Calculated properties

Within DFT (PBEsol), Cs2AcLaTeS3 (space group Pm) (remark: doubtful) is found to have an electron effective mass m* of 0.56 m₀.
Ta₃TiVN₅ (space group P3m1) was studied in hybrid DFT (HSE06), where its computed band-gap energy equals 0.00 eV.
ScPd₅Sb (space group P4/mmm) was studied in r2SCAN+D3(BJ), where its volume equals 16.8 A^3/atom.
Within r2SCAN+SOC, Ir5Pt (space group Cmmm) (+1% biaxial strain in the (001) plane) is found to have a DOS near EF (about ±0.2 eV) of 0.982 states/eV per atom.
LaAg4Ga2 (space group I4/mmm) was studied in hybrid DFT (HSE06), where its computed band-gap energy equals 0.00 eV.
YTiP₂ (space group R3̄m) was studied in DFT (PBEsol), where its volume equals 18.1 A^3/atom.
Hf₂CSe MAX phase was studied in SCAN+rVV10, where its DOS near EF (about ±0.2 eV) equals 0.169 states/eV per atom.
Li2H6PtO6 (space group P-3) (-0.75% biaxial strain in the (0001) plane) was studied in HSE06+D3, where its volume equals 7.2 A^3/atom.
Within r2SCAN+D4, Cd3ZnTe4 (space group R3m) is found to have a directionally averaged hole effective mass (harmonic mean) of 0.221 m₀.
rubidium carbodiimide (Rb₂CN₂) (space group C2/m) was studied in DFT (PBEsol), where its enthalpy of formation equals -0.48 eV/atom.
Within MS-B86bl, CdPbBi₂ (space group I4̄2d) is found to have a computed band-gap energy of 0.00 eV.
Within DFT (r2SCAN), Ca₂SeTe (space group R3̄m) is found to have a volume of 29.3 A^3/atom.